First-principles data

gaseous BCl(OH)2, name: chlorodihydroxyborane by G0W0@ωB97X-D3(BJ)//ωB97X-D3(BJ) (remark: not checked against measurements) → negative of the energy of occupied level 8 relative to vacuum, counted from the highest, degenerate levels grouped 20.7 eV, negative of the energy of occupied level 9 relative to vacuum, counted from the highest, degenerate levels grouped 25.8 eV, negative of the energy of occupied level 10 relative to vacuum, counted from the highest, degenerate levels grouped 32.5 eV, negative of the energy of occupied level 11 relative to vacuum, counted from the highest, degenerate levels grouped 33.2 eV
bare GaN(10-10), Si atom (bonded to 2 H and 2 I) of intact adsorbed SiH2I2, coverage 1.01 per nm² by HSE06 ΔSCF on r²SCAN+rVV10 geometries (remark: its lab check passed, but had no case like this; at best metastable, as a reacted form is lower; less sure, as electrons probably drifted into a level that the hole pulls down) → Si 2p3/2 core-level binding energy (CLBE, from the surface's pre-adsorption vacuum level, aligned to one measured peak) 107.66 eV
nitrided SiO2 on Si0.75Ge0.25(110) strained to the Si lattice constant, O atom (bonded to 2 Si at 1.61 to 1.68 Å with an angle of 148°; 3.4 Å from the defect's centre; 0.5 Å into the amorphous SiO2 from the interface) at a Si dangling bond (backed by two Si and one Ge) (charge -1; 0.6 Å into the Si0.75Ge0.25 from the interface) in a stack by PBEsol ΔSCF on HSE06 geometries (remark: atoms' shifts narrowly missed their lab check; one small model of the interface) → XPS binding-energy shift of O 1s from the same atom's defect-free value -0.46 eV, O 1s initial-state shift referenced to the same atom without the defect -0.46 eV, final-state relaxation contribution to the O 1s BE shift vs. the same atom with no defect 0.00 eV
OsAl [Pm-3m], Y migration by the vacancy mechanism, on Al's site, paired with a vacancy of Al, rich limits set by the pure elements or spontaneous vacancies, ignoring other compounds by PBEsol on r²SCAN geometries (remark: the same calculation in r2SCAN missed its lab check; an upper bound; diffusion in real samples may be far faster) → Os-rich activation energy for diffusion via equilibrium vacancies 5.96 eV, Al-rich activation energy for diffusion via equilibrium vacancies 6.66 eV
fluorinated rutile SnO2(110), with 9.3 F per nm², ligand transfer F* + AlCl(CH3)2 → Cl* + AlF(CH3)2, which hands Cl to a top Sn atom (originally bonded to 5 O and 1 F), 1.29 nm² cell by r²SCAN+rVV10 (remark: a structure isn't fully relaxed; its electronic state is in doubt; other bonds change too; sensitive to the slab's thickness; the saddle covers only part of the step) → Cl-Sn separation at the saddle point (bond formed in the reaction) 2.58 Å, Al-F separation at the saddle point (bond formed in the reaction) 1.74 Å, interatomic Al-Cl distance in the activated complex (bond cleaved by the reaction) 2.31 Å, interatomic F-Sn distance in the activated complex (bond cleaved by the reaction) 2.43 Å, lower bound on the imaginary frequency of the transition state 63 cm⁻¹
initially bare amorphous InGaZnO4, then with 6.0 HCl per nm² added, recoil ejection of H2O from the surface, H2O launched as a whole along the outward normal, its O having 1 bond to surface Ga and lying 1.87 Å below the outermost atom, 1.16 nm² surface cell, T = 0 K by r²SCAN molecular dynamics (remark: not checked against measurements; may be off, as the trajectory didn't conserve energy well; a learned potential made the glass) → estimated asymptotic outward kinetic energy of H2O for an initial recoil energy of 2.936 eV 0.14 eV
HfO2(-111) (monoclinic, clean surface), band of the antisymmetric Hf-O stretch of O bonded to four Hf (one mode per cell) at the reacting site after the step HfCl3* → HfCl2* + Cl* (earlier: HfCl4 dissociates at its bond to Cl), in-plane cell area of 1.3 nm² by r²SCAN+rVV10 (remark: the product may have lower forms) → mean bond distance of the stretching bonds 2.104 Å, Cartesian force constant of the bonded pair projected onto the bond axis 7.5 eV/Å²
rutile TiO2 supercell (8 formula units) containing 1 oxygen vacancy and 2 Y substituting for Ti, pseudomorphic (110) film on RuO2, lowest-energy arrangement identified, monoclinic Cm, parent rutile axes, a ≤ b by DFT (LDA) (remark: not checked against measurements; the rutile cell may be better seen as another phase, as it has trigonal-prismatic sites; the rutile cell is partly reconstructed; for one orientation of the dopants) → cell volume divided by the number of formula units 33.05 Å3, maximum deviation from 90° of the angles between lattice vectors 11.1 °
lattice diffusion of H in Ru by rev-vdW-DF2 (remark: the same calculation in r2SCAN missed its lab check) → energy penalty for substitutional occupancy by H relative to its most stable state there 2.42 eV, E(H_i) − E(most stable H state there) 0.00 eV
clean β-Si3N4(0001) surface, W atom (in F3W; bonded to 3 F, and to 3 N of the surface) of the adsorbed product of the step WF5* → WF4* + F* (earlier: WF6 dissociates at its bond to F), coverage 0.67 × 10¹⁴ cm⁻² by r²SCAN on r²SCAN+rVV10 geometries (remark: the surface is metastable, as it has a lower form; the product may have lower forms) → Bader atomic charge q(W) in the electronic ground state 2.82 e
amorphous Si46N32C26H28 (SiCN:H, [H] = 21 at.%), reaction Si-N + HCl → Si-Cl + H-N of one molecule with one Si-N bond, attack at Si bearing 1 H and 3 N, on one 1.79 Å bond picked for its low-lying product, the leaving N shared by 3 Si at 89° and 120° to the bond by rev-vdW-DF2 on r²SCAN+rVV10 geometries (remark: the same calculation in r2SCAN+rVV10 missed its lab check on reaction energies; the glass is a bond-switching model; this glass's gap and easiest reactions may be those of defects) → E(product) − E(empty glass) − E(free molecule) -1.35 eV
short-circuited Ir/o-Hf0.5Zr0.5O2/Ir heterostructure (polar Pca2_1 phase, all layers (111)-oriented), 6 cation planes thick, ordered alloy, fcc Ir strained to fit the film, abrupt single-domain model, polarization counted from cubic fluorite, with 1/2 O added and 1/2 H added for each outermost cation at its top interface, polarized away from the top interface by LDA on r²SCAN+rVV10 geometries (remark: the same calculation in HSE06 missed its lab check) → electron barrier Φ_e at the interface with negative bound polarization charge 2.18 eV, n-type Schottky barrier with polarisation pointing towards the interface 1.95 eV, hole barrier Φ_h at the interface with negative bound polarization charge 1.80 eV, hole barrier height for polarization directed toward the interface 2.02 eV